{"compound": "Cr3Si-type V3Ni", "method": "RPA@PBEsol", "remark": "doubtful: it includes the strain energy of another functional's geometry", "formation energy per atom [eV atom⁻¹]": -0.14}
{"compound": "CsKRbAu3As2", "space_group": "R-3m", "system": "2 + 2 superlattice", "method": "PBEsol", "formation energy per atom [eV atom⁻¹]": -0.47}
{"compound": "ordered AgSbTe0.5Se0.5", "space_group": "#14", "system": "2/2 SL", "method": "PBEsol", "formation energy per atom [eV atom⁻¹]": -0.01}
{"compound": "Ti2CoAl2", "space_group": "#107", "method": "PBEsol", "formation energy per atom [eV atom⁻¹]": -0.45}
{"compound": "ordered Hf0.5Zr0.5RhPdAg", "space_group": "#47", "system": "1/1 SL", "method": "PBEsol", "formation energy per atom [eV atom⁻¹]": -0.61}
{"compound": "HfMn2As2", "space_group": "I4/mmm", "method": "r²SCAN", "formation energy per atom [eV atom⁻¹]": -0.14}
{"compound": "BaZn2Bi2", "space_group": "#139", "method": "PET-OMat-S (machine-learned potential)", "formation energy per atom [eV atom⁻¹]": -0.37}
{"compound": "Sr2La2CoRh", "space_group": "#38", "system": "1/1 SL", "method": "BEEF-vdW", "formation energy per atom [eV atom⁻¹]": -0.24}
{"compound": "Fe2CoGa", "space_group": "F-43m", "method": "PBEsol", "formation energy per atom [eV atom⁻¹]": -0.16}
{"compound": "CaMgPb2P4", "space_group": "#82", "system": "1/1 SL", "method": "r²SCAN", "formation energy per atom [eV atom⁻¹]": -0.27}
{"compound": "HfRuGe", "space_group": "#62", "method": "PET-OMAD-S (machine-learned potential)", "formation energy per atom [eV atom⁻¹]": -0.74}
{"compound": "Ni2Ga2Al", "space_group": "#164", "method": "r²SCAN", "formation energy per atom [eV atom⁻¹]": -0.51}